amorphous indium gallium zinc oxide with an atomic ratio of In:Ga:Zn = 2:1:1, Zn atom (bonded to 4 O; 2.56 Å from the defect) at interstitial H (charge +1; as a hydroxyl; nearest metals Zn at 2.6 Å, In at 2.6 Å, In at 2.6 Å, Zn at 3.0 Å and Ga at 3.0 Å) | LAK on r2SCAN geometries (remark: such values missed their lab check; a learned potential made the glass; the sign means little, as η is near 1) | quadrupole coupling C_Q of ⁶⁷Zn: 30.8 MHz
aqueous conversion of [Co(C6H4O2)(OH)(H2O)]⁻ (distorted tetrahedral, quartet, ligand bound by 2 phenolic O) to [Co(C6H5O2)(OH)2(H2O)]⁻ (tetrahedral, quartet, ligand bound by 1 phenolic O, protonated at phenolic O), balanced by liquid water; ligand, in any protonation state: catecholate | r2SCAN-D4/SMD//B3LYP-D4 with no outer waters (remark: not checked against measurements) | standard Gibbs energy change at 25 °C: 27.7 kJ/mol
IGZO (InGaZnO4) [P2/m, monoclinic], V_Ga-Si_Ga associate, Ga and Zn ordered in rows, charge -1, spin 1/2, about C1 symmetry, nucleus: Ga with 5 O at 1.85 to 2.20 Å, 1.89 Å from the atom with the most spin | r2SCAN on HSE06 geometries (remark: this charge is never the stable one) | quadrupole coupling eQVzz/h of ⁶⁹Ga: -13.4 MHz | net spin on the atom (in its Voronoi cell): -0.010 electrons
reaction Ti(N(CH3)2)* → Ti* + N(CH3)2* on Si-terminated C54-TiSi2(111) | harmonic transition-state theory on RPBE//rev-vdW-DF2 (remark: the saddle has no imaginary mode on a rigid slab; the surface itself rearranges) | log10 of the forward rate constant in s⁻¹ (200 °C): -4.2 | log10 of the forward rate constant in s⁻¹ (300 °C): -1.5 | log10 of the forward rate constant in s⁻¹ (400 °C): 0.4 | log10 of the backward rate constant in s⁻¹ (300 °C, per site at unit coverages): 7.4